Calculated properties

monoclinic PdBrCl [P2/c] (superlattice period 2 + 2) was studied in rev-vdW-DF2, where its average distance between Br and its 2 nearest neighbours equals 2.458 Å and its average distance between Cl and its 2 nearest neighbours equals 2.332 Å.